Simulation summary

Formula, Symmetry, System, Method, Remark, Lowest charge state that is stable [e]
4H-SiC, P63mc, "Ga on C's site, on the 2b site with 4 Si neighbours at a mean 1.88 Å", DD-RSH-CAM, this method missed its lab check, -1
HfZrO4, "P21, No. 4", "Ti(Zr) center, alloy with ordered site occupancies", r²SCAN with HSE06 band edges, this method missed its lab check, -2
β-Ga2O3, -, "Rh(Ga) center, at the 4i position with 6 O nearest neighbours at 2.00 Å on average", DD-RSH-CAM, -, 0.00